AuAl₂ in Fm3̄m, vacancy-mediated molybdenum diffusion, on Al's site, paired with a vacancy of Al | RPBE on r²SCAN geometries | magnetic moment of Mo (at the transition state) 2.20 μB